DFT results

Q: What does r2SCAN+SOC give for a neutral tantalum antisite on the iridium site (Ta_Ir) (site 1 of 2) in tetragonal TaWIr₆ (P4/mmm) (32-atom cell, from the pure elements) (remark: doubtful: it includes the strain energy of another functional's geometry)?
A: The defect formation energy is 0.19 eV.

Q: What does DFT-PBEsol give for a neutral nickel antisite on the cobalt site (Ni_Co) (next to 2 Co, 4 Fe, 4 Ni and 2 Pt) in orthorhombic Fe₂Co₂PtNi₃ (Pmm2) (32-atom cell, from the pure elements)?
A: The defect formation energy is -0.07 eV.

Q: What does r2SCAN+D3(BJ)-ATM give for a neutral iodine antisite on the tellurium site (I_Te) in rhombohedral HfTeHI (R3m) (28-atom cell, from the pure elements)?
A: The defect formation energy is 0.75 eV.

Q: What does SevenNet-0 (machine-learned potential) give for a neutral H interstitial in LiInRh4O8 (F-43m) (28-atom cell, from the pure elements)?
A: The defect formation energy is -0.08 eV.

Task: estimate the DFT-PBEsol result for a neutral bismuth-site vacancy (V_Bi) in monoclinic Ti₄CuBi₂ (C2/c) (28-atom cell, from the pure elements).
Answer: defect formation energy 3.13 eV

Q: What does DFT (LDA) give for a neutral Ge vacancy (site 7 of 8) in Sn5Ge8C (Cm) (42-atom cell, from the pure elements) (remark: doubtful: it includes the strain energy of another functional's geometry)?
A: The defect formation energy is 2.10 eV.

Q: What does MACE-MPA-0 (machine-learned potential) give for a neutral titanium-site vacancy (V_Ti) in hexagonal Ti₂FeAl₃ (P6₃/mmc) (36-atom cell, from the pure elements)?
A: The defect formation energy is 2.27 eV.

Q: What does r2SCAN+SOC give for a neutral barium-site vacancy (V_Ba) in cubic BaInO₃ (Pm3̄m) (35-atom cell, from the pure elements) (remark: doubtful: it includes the strain energy of another functional's geometry)?
A: The defect formation energy is 10.35 eV.

Task: estimate the DFT-PBEsol result for neutral interstitial copper (Cuᵢ) in tetragonal YPt₂Cu₂ (I4/mmm) (25-atom cell, from the pure elements).
Answer: defect formation energy 0.49 eV

Task: estimate the DFT (r2SCAN) result for a neutral arsenic-site vacancy (V_As) (site 1 of 3) in tetragonal ordered InAs₀.₈₇₅Sb₀.₁₂₅ (P4̄m2) (32-atom cell, from the pure elements).
Answer: defect formation energy 3.05 eV

Task: estimate the DFT (r2SCAN) result for a neutral nickel antisite on the yttrium site (Ni_Y) in tetragonal Y₂Ni₃ZnGa₄ (P4̄m2) (30-atom cell, from the pure elements).
Answer: defect formation energy 4.03 eV

Task: estimate the PET-OMat-S (machine-learned potential) result for a neutral gallium antisite on the iron site (Ga_Fe) (site 3 of 3) in tetragonal Fe₃Co₄Ga (P4/mmm) (32-atom cell, from the pure elements).
Answer: defect formation energy -0.25 eV

Q: What does DFT-PBEsol give for a neutral H interstitial in TaNb2Mn3 (P4/mmm) (24-atom cell, from the pure elements)?
A: The defect formation energy is 0.08 eV.

Q: What does DFT (LDA) give for a neutral iron-site vacancy (V_Fe) in tetragonal Fe₂Al₃ (I4/mmm) (25-atom cell, Fe-rich) (remark: doubtful: it includes the strain energy of another functional's geometry)?
A: The defect formation energy is 1.41 eV.

Q: What does mBEEF give for a neutral gallium-site vacancy (V_Ga) (site 1 of 6) in monoclinic Ga₆P₃As₂Sb (Cm) (36-atom cell, from the pure elements) (remark: doubtful: it includes the strain energy of another functional's geometry)?
A: The defect formation energy is 3.87 eV.

Task: estimate the PET-OMat-S (machine-learned potential) result for a neutral barium-site vacancy (V_Ba) (14-fold site) in rhombohedral Ba₆Mg₇ (R3̄m) (26-atom cell, Mg-rich).
Answer: defect formation energy 0.74 eV

Task: estimate the optB88-vdW result for a neutral silicon-site vacancy (V_Si) (site 3 of 3) in orthorhombic ordered Si₀.₅Ge₀.₁₂₅Sn₀.₃₇₅ (Pmm2) (32-atom cell, from the pure elements) (remark: doubtful: it includes the strain energy of another functional's geometry).
Answer: defect formation energy 1.06 eV

Q: What does WC give for a neutral silver antisite on the zinc site (Ag_Zn) (14-fold site) in orthorhombic Rh₂AgZn₃ (Cmmm) (24-atom cell, from the pure elements) (remark: doubtful: it includes the strain energy of another functional's geometry)?
A: The defect formation energy is 1.21 eV.

Q: What does PET-OMat-S (machine-learned potential) give for a neutral N vacancy in AcZn2VN4 (I-42m) (32-atom cell, from the pure elements)?
A: The defect formation energy is 1.85 eV.

Task: estimate the hybrid DFT (HSE06) result for a neutral Ir vacancy in Zr2IrNi3Si4 (P-4m2) (40-atom cell, from the pure elements) (remark: doubtful: it includes the strain energy of another functional's geometry).
Answer: defect formation energy 2.51 eV

Q: What does PET-OMAD-S (machine-learned potential) give for neutral nitrogen at an interstitial site (Nᵢ) in tetragonal MgZr₂In (I4/mmm) (32-atom cell, from the pure elements)?
A: The defect formation energy is -2.89 eV.

Task: estimate the PET-OMAD-S (machine-learned potential) result for neutral interstitial lanthanum (Laᵢ) in rhombohedral La₈P₃NTe₄ (R3̄m) (32-atom cell, from the pure elements).
Answer: defect formation energy 1.72 eV

Task: estimate the DFT (r2SCAN) result for neutral interstitial cadmium (Cdᵢ) in rhombohedral ordered Mg₀.₂₅Cd₀.₁₂₅Zn₀.₆₂₅O (R3m) (48-atom cell, from the pure elements).
Answer: defect formation energy 3.40 eV

Task: estimate the PET-OMAD-S (machine-learned potential) result for a neutral rhodium antisite on the tantalum site (Rh_Ta) (next to 6 Pt, 2 Rh and 4 Ta) in orthorhombic Ta₆RhPt₅ (Immm) (36-atom cell, from the pure elements).
Answer: defect formation energy 0.13 eV

Q: What does DFT (LDA) give for a neutral nitrogen-site vacancy (V_N) (site 1 of 3) in trigonal Zr₅TiN₆ (P3̄m1) (36-atom cell, from the pure elements) (remark: doubtful: it includes the strain energy of another functional's geometry)?
A: The defect formation energy is 4.06 eV.

Q: What does DFT-PBEsol give for a neutral palladium-site vacancy (V_Pd) (site 3 of 5) in tetragonal ZrPd₁₂Bi₃ (P4/mmm) (32-atom cell, from the pure elements)?
A: The defect formation energy is 0.93 eV.

Q: What does DFT (LDA) give for a neutral indium-site vacancy (V_In) (site 1 of 3) in tetragonal In₅AlSb₆ (P4̄m2) (24-atom cell, from the pure elements) (remark: doubtful: it includes the strain energy of another functional's geometry)?
A: The defect formation energy is 2.69 eV.

Task: estimate the MACE-MPA-0 (machine-learned potential) result for a neutral Ge interstitial in Y8Ge3TeSe4 (R-3m) (32-atom cell, from the pure elements).
Answer: defect formation energy 2.39 eV

Q: What does SCAN+rVV10 give for a neutral zirconium-site vacancy (V_Zr) in cubic MgZrRhIn (F4̄3m) (32-atom cell, from the pure elements) (remark: doubtful: it includes the strain energy of another functional's geometry)?
A: The defect formation energy is 0.28 eV.

Task: estimate the r2SCAN+D3(BJ) result for a neutral silicon-site vacancy (V_Si) in orthorhombic MgZnSiO₄ (Pmc2₁) (28-atom cell, from the pure elements).
Answer: defect formation energy 14.00 eV

Q: What does DFT-PBEsol give for a neutral indium-site vacancy (V_In) in hexagonal Hf₃Ti₂In₃ (P6₃/mcm) (32-atom cell, from the pure elements)?
A: The defect formation energy is 2.98 eV.

Q: What does PET-MAD-S 1.6 (machine-learned potential) give for a neutral hafnium antisite on the tantalum site (Hf_Ta) in hexagonal HfZr₂TaN₄ (P6̄m2) (32-atom cell, from the pure elements)?
A: The defect formation energy is -1.25 eV.